With r2SCAN, harmonic, we obtain for Au1 Lu6 Na5 S12 [C2] a lowest optical phonon frequency ω_opt(Γ) in r2SCAN (< 0 if imaginary) of 32 cm-1, a highest Γ-point phonon frequency without LO-TO splitting (r2SCAN) of 373 cm-1, a r2SCAN frequency of the softest cell-doubling mode (imaginary shown as negative) of 15 cm-1, a phonon ω_min (r2SCAN, negative if imaginary, else 0) of 0 cm-1, a highest phonon frequency calculated with r2SCAN of 375 cm-1 and a centre of gravity of the r²SCAN vibrational density of states of 179 cm-1.
Calculations on K2Au2ZrTe4 [C222] with r2SCAN+rVV10, harmonic yield a lowest optical phonon frequency ω_opt(Γ) in r2SCAN (< 0 if imaginary) of 17 cm-1, a highest Γ-point phonon frequency without LO-TO splitting (r2SCAN) of 229 cm-1, a r2SCAN frequency of the softest cell-doubling mode (imaginary shown as negative) of 11 cm-1, a phonon ω_min (r2SCAN, negative if imaginary, else 0) of 0 cm-1, a highest phonon frequency calculated with r2SCAN of 235 cm-1 and a centre of gravity of the r²SCAN vibrational density of states of 98 cm-1.
With harmonic phonons (r2SCAN, with PBEsol+U's Born charges), we obtain for Ca26CrS27 [I4/mmm] a lowest optical phonon frequency ω_opt(Γ) in r2SCAN (< 0 if imaginary) of 81 cm-1, a highest Γ-point phonon frequency without LO-TO splitting (r2SCAN) of 326 cm-1, a phonon ω_min (r2SCAN, negative if imaginary, else 0) of 0 cm-1, a highest phonon frequency calculated with r2SCAN of 342 cm-1, a centre of gravity of the r²SCAN vibrational density of states of 200 cm-1 and a r2SCAN first phonon gap ω_top/ω_bottom (no gap = 1) of 1.
Calculations on Ag2 Ba1 Ge1 S4 [I-42m] (element: Ag) with r2SCAN, harmonic yield a lowest optical phonon frequency ω_opt(Γ) in r2SCAN (< 0 if imaginary) of -12 cm-1, a highest Γ-point phonon frequency without LO-TO splitting (r2SCAN) of 389 cm-1, a r2SCAN frequency of the softest cell-doubling mode (imaginary shown as negative) of 20 cm-1, a phonon ω_min (r2SCAN, negative if imaginary, else 0) of -12 cm-1 and a highest phonon frequency calculated with r2SCAN of 409 cm-1.